{"compound": "Li2Sc2STe3", "space_group": "C2, #5", "method": "optB88-vdW", "remark": "doubtful: it includes the strain energy of another functional's geometry", "formation energy [eV atom⁻¹]": -1.24}
{"compound": "cesium hexafluoroosmate(V)", "space_group": "R-3, #148", "method": "MS0", "formation energy [eV atom⁻¹]": -2.09}
{"compound": "SrPt2", "space_group": "Fd-3m, #227", "method": "PET-MAD-S 1.6 (machine-learned potential)", "formation energy [eV atom⁻¹]": -0.96}
{"compound": "Ti7Cr", "space_group": "Cmmm, #65", "method": "MS1", "formation energy [eV atom⁻¹]": 0.06}
{"compound": "Li8Al", "space_group": "I4/mmm, #139", "method": "SevenNet-l3i5 (machine-learned potential)", "remark": "doubtful: it relaxed to a cell whose proportions differ from the given one's by over 8%", "formation energy [eV atom⁻¹]": -0.05}
{"compound": "TiPd5Si4", "space_group": "P4/mmm, #123", "method": "r2SCAN+D3(BJ)-ATM", "formation energy [eV atom⁻¹]": -0.32}
{"compound": "Al7Sn3", "space_group": "C2/m, #12", "method": "HSE", "formation energy [eV atom⁻¹]": 0.20}
{"compound": "In2Ga2N3Sb", "space_group": "Pm, #6", "method": "GGA-PBEsol", "formation energy [eV atom⁻¹]": 0.02}
{"compound": "Sr4CuAu", "space_group": "P4/mmm, #123", "method": "DFT-LDA", "formation energy [eV atom⁻¹]": -0.20}
{"compound": "ZrNiAgAl", "space_group": "P-3m1", "method": "DFT-LDA", "formation energy [eV atom⁻¹]": -0.43}
{"compound": "AgCuAlIn3", "space_group": "I212121, #24", "method": "vdW-DF2", "formation energy [eV atom⁻¹]": 0.01}
{"compound": "CuInPd", "space_group": "P21/m, #11", "method": "r2SCAN+SOC", "formation energy [eV atom⁻¹]": -0.32}
{"compound": "gallium monoxide", "space_group": "I4/mmm, #139", "method": "r²SCAN", "formation energy [eV atom⁻¹]": -1.71}
{"compound": "Sr2ZnPbS4", "space_group": "P2/m", "method": "r²SCAN", "formation energy [eV atom⁻¹]": -1.46}
{"compound": "Ga2Y2BN5", "space_group": "Imm2, #44", "method": "GGA-PBEsol", "formation energy [eV atom⁻¹]": -0.61}
{"compound": "ilmenite-type MgGeO3", "space_group": "R-3", "method": "revTPSS", "remark": "doubtful: it includes the strain energy of another functional's geometry", "formation energy [eV atom⁻¹]": -2.23, "measured": "MgGeO3 (phase not stated): formation enthalpy = -1208.3 kJ/mol (298 K)"}
{"compound": "TaNiGe", "space_group": "P-62m, #189", "method": "DFT-LDA", "formation energy [eV atom⁻¹]": -0.42}
{"compound": "Mg2CdZnS4", "space_group": "Cm, #8", "method": "r²SCAN", "formation energy [eV atom⁻¹]": -1.27}
{"compound": "Ga6NP5", "space_group": "Pmm2, #25", "method": "r2SCAN+D3(BJ)-ATM", "formation energy [eV atom⁻¹]": -0.45}
{"compound": "RuCu7", "space_group": "Fm-3m, #225", "method": "vdW-DF-cx", "formation energy [eV atom⁻¹]": 0.16}
{"compound": "WRu2Zn", "space_group": "Fm-3m, #225", "method": "DFT-LDA", "formation energy [eV atom⁻¹]": -0.10}
{"compound": "Cs3Ta2NbO9", "space_group": "Cmmm, #65", "method": "HSE", "formation energy [eV atom⁻¹]": -2.37}
{"compound": "InAgSn8", "space_group": "C222, #21", "method": "MS-B86bl", "formation energy [eV atom⁻¹]": 0.03}
{"compound": "HfPtCuIn", "space_group": "F-43m", "method": "r²SCAN", "formation energy [eV atom⁻¹]": -0.62}
{"compound": "Cs2VMnF6", "space_group": "Fm-3m", "method": "GGA-PBEsol", "formation energy [eV atom⁻¹]": -2.52}
{"compound": "B6N2P2SbAs", "space_group": "P1, #1", "method": "DFT-LDA", "remark": "doubtful: it includes the strain energy of another functional's geometry", "formation energy [eV atom⁻¹]": -0.24}
{"compound": "Ti6PtGa", "space_group": "Pm-3, #200", "method": "MS-B86bl", "formation energy [eV atom⁻¹]": -0.52}
{"compound": "BeCd2STe2", "space_group": "I-4m2, #119", "method": "GGA-PBEsol", "formation energy [eV atom⁻¹]": -0.41}
{"compound": "Ca4PBiBr2", "space_group": "P2/m, #10", "method": "mBEEF", "formation energy [eV atom⁻¹]": -1.56}
{"compound": "Rb2HgGeSe4", "space_group": "I-42m, #121", "method": "r²SCAN", "formation energy [eV atom⁻¹]": -0.84}
{"compound": "Pb2CdSnSe4", "space_group": "P2/m", "method": "r2SCAN+rVV10", "formation energy [eV atom⁻¹]": -0.60}
{"compound": "LaAu2Ga2", "space_group": "I4/mmm, #139", "method": "PET-OMat-S (machine-learned potential)", "formation energy [eV atom⁻¹]": -0.68}